With DFT-r2SCAN, we obtain for Ba2SrZn6 (P6/mmm) a Ba 5d contribution to N(EF) in states per eV per Ba atom of 1.12, a Sr 4d contribution to N(EF) in states per eV per Sr atom of 0.75 and a Zn 3d contribution to N(EF) in states per eV per Zn atom of 0.005. Calculations on ScW6Mo5 (Immm) with DFT-r2SCAN yield a Sc 3d contribution to N(EF) in states per eV per Sc atom of 0.47, a W 5d contribution to N(EF) in states per eV per W atom of 0.48 and a Mo 4d contribution to N(EF) in states per eV per Mo atom of 0.33. Calculations on YCu3 (Pmmn) with DFT-r2SCAN yield an Y 4d contribution to N(EF) in states per eV per Y atom of 1.16 and a Cu 3d contribution to N(EF) in states per eV per Cu atom of 0.12. Calculations on CaPd5Au7 (Imm2) with DFT-r2SCAN yield a Ca 3d contribution to N(EF) in states per eV per Ca atom of 0.12, a Pd 4d contribution to N(EF) in states per eV per Pd atom of 0.57 and an Au 5d contribution to N(EF) in states per eV per Au atom of 0.11.